Simulation summary

DFT (PBEsol) gives ordered Cd0.2Zn0.8Se (space group I-4m2, #119) a length of lattice vector a of 4.040 Å, a unit-cell edge length c of 28.78 Å, a volumetric mass density of 5.435 g/cc and a mean distance to the closest neighbouring atom of 2.464 Å.
DFT (PBEsol) predicts that ScZrC2 (space group R-3m, #166) (constrained to the ScTiC2 lattice) has a density of electronic states g(E) within roughly 0.2 eV on either side of the Fermi level of 0.387 states/eV per atom and a mean magnitude of the group velocity on the Fermi surface of 6.577 10⁵ m/s.
DFT (PBEsol) gives IrMn (space group P4/mmm, #123) ((001)-plane biaxial strain: +2.4%, cell clamped out of plane) a mean distance to the closest neighbouring atom of 2.629 Å, a minimum distance from Ir to its nearest neighbors of 2.629 Å and a longest Ir–neighbour distance in the first coordination sphere of 2.728 Å.
DFT (PBEsol) predicts that B2 YRh (uniaxial strain ∥ [001]: -1.5%) (remark: without LO-TO splitting) has a highest Γ-point phonon frequency of 148 1/cm.
DFT-LDA predicts that SnGe3HfSiN8 (space group Pm) (+1.5% uniaxial strain along [100]) (remark: doubtful: the differences between the cells may be largely numerical noise or rounding) has an average electron effective mass of 0.27 m₀.
GW (G0W0 from PBE) predicts that Ba2AlTaO6 (space group Fm-3m) has a calculated VBM–CBM gap of 5.14 eV.
DFT (PBE) gives KRbY2Cd2As4 (space group Cm) (+3% biaxial strain in the (001) plane, other dimensions held) (remark: doubtful) an average electron effective mass of 0.26 m₀.
DFT (PBE) gives BaZn2B2 (space group I4/mmm, #139) a V/N of 17.4 Å3/atom.